Simulation summary

* monoclinic In1 O8 Sb2 Y1 [No. 13]: HSE06 net magnetic moment μ 0.00 Bohr magnetons per atom
* tetragonal silicon disulfide (SiS2) [No. 140]: r2SCAN+D3 net magnetic moment μ 0.00 Bohr magnetons per atom